I41/a ZrGeO4(001)/R-3c Ga2O3(10-11) | r²SCAN+rVV10 with HSE06 band edges | valence-band offset (ZrGeO4 minus Ga2O3) -0.333 eV | conduction-band offset (ZrGeO4 minus Ga2O3) 0.855 eV
Cmcm Sr2Ta2O7(010)/F-43m GaAs(110) | r²SCAN+rVV10 with HSE06 band edges | valence-band offset (Sr2Ta2O7 minus GaAs) -3.92 eV | conduction-band offset (Sr2Ta2O7 minus GaAs) -0.866 eV
Fm-3m TbN(100) on P-1 HfZrO4(101) [baddeleyite (-101)] | r²SCAN+rVV10 with HSE06 band edges (remark: 4f levels left out) | valence-band offset (TbN minus HfZrO4) 2.72 eV | conduction-band offset (TbN minus HfZrO4) -1.92 eV
R-3m CaGa2As2(10-14)/Fd-3m C(100) | r²SCAN+rVV10 with HSE06 band edges | valence-band offset (CaGa2As2 minus C) 1.42 eV | conduction-band offset (CaGa2As2 minus C) -3.48 eV
I-43m Ca4Al6O13(100)/P4mm BaTiO3(100) | r²SCAN+rVV10 with HSE06 band edges | valence-band offset (Ca4Al6O13 minus BaTiO3) -0.369 eV | conduction-band offset (Ca4Al6O13 minus BaTiO3) 1.94 eV
Fd-3m Si(110)/I41/amd ScVO4(101) | r²SCAN+rVV10 with HSE06 band edges | valence-band offset (Si minus ScVO4) 3.23 eV | conduction-band offset (Si minus ScVO4) 0.202 eV
Pnma BaI2(100)/Fm-3m SrO(100) | r²SCAN+rVV10 with HSE06 band edges | valence-band offset (BaI2 minus SrO) -2.11 eV | conduction-band offset (BaI2 minus SrO) -2.99 eV
P42/ncm AuI(001)/P3121 BaZnO2(10-12), fit 2 | r²SCAN+rVV10 with HSE06 band edges | valence-band offset (AuI minus BaZnO2) 1.04 eV | conduction-band offset (AuI minus BaZnO2) -0.841 eV